Computed values

When cubic Pb2SnTiO6 [Fm-3m, no. 225] is calculated with LDA, the computed direct gap Eg,dir is 2.444 eV.